{"compound": "Cd4SnSiO8", "space_group": "P2/m, #10", "method": "LDA", "remark": "doubtful: it includes the strain energy of another functional's geometry", "energy of mixing from Cd2SnO4 and Cd2SiO4 in the Pbam structure [meV/atom]": 25.47}